Simulation summary

With transition-state theory on ωB97M-V//r2SCAN+rVV10, we obtain for the reaction O-[C3H9Si]* + ZrCp(NMe2)3 → O-Zr(C5H5)(NMe2)2* + [C3H9Si]NMe2 (ZrCp(NMe2)3 = (cyclopentadienyl)tris(dimethylamido)zirconium) at a full inhibitor layer of (dimethylamino)trimethylsilane (bound by SiMe3(NMe2) + H* → SiC3H9* + C2H7N; 2.5 per nm²) on amorphous HfO2 with 6.7 OH per nm² (1.19 nm² cell, gas at 10 Pa) (remark: not checked against measurements; a higher saddle may lie on the way; from a constrained structure, not a true saddle; one patch of a glass that a learned potential made; with estimated vibrations) a log10 of the rate constant from the adsorbed state in s⁻¹ at 250 °C of -16.7.